Calculations on Bi substituting for Pt (site 2 of 2) in ZrTa2Pt2Se10 in P3m1 (1 in 6) with HISS yield a density of states N(E) averaged over approximately EF ± 0.4 eV of 0.268 states/eV per atom.
Calculations on V substituting for Hf in Ti2Hf2MoC5 in R-3m (1 in 8) with r2SCAN+SOC yield a density of states N(E) averaged over approximately EF ± 0.4 eV of 0.245 states/eV per atom.
Calculations on V_Rh[0] in Sc₃Rh₂Al in P4/mmm (24-atom cell) with TASK yield a density of states N(E) averaged over approximately EF ± 0.4 eV of 0.496 states/eV per atom.
With vdW-DF2, we obtain for Lu_Ir in A15 Nb₃Ir (25% Lu) a density of states N(E) averaged over approximately EF ± 0.4 eV of 1.015 states/eV per atom.
Calculations on Oᵢ[0] in BaNbP₂O₈ in C2/m (36-atom cell) with r2SCAN meta-GGA yield a density of states N(E) averaged over approximately EF ± 0.4 eV of 0.175 states/eV per atom.
With r2SCAN meta-GGA, we obtain for v_V[0] (4-fold site) in V₄C₃ in Cmmm (28-atom cell) a density of states N(E) averaged over approximately EF ± 0.4 eV of 0.566 states/eV per atom.
Calculations on Hf2TaSSe5 in P3m1 with r2SCAN+D3(BJ)-ATM yield a density of states N(E) averaged over approximately EF ± 0.4 eV of 0.254 states/eV per atom.
Calculations on CoNi₂Si₃ in P2₁/m with HSEsol yield a density of states N(E) averaged over approximately EF ± 0.4 eV of 0.150 states/eV per atom.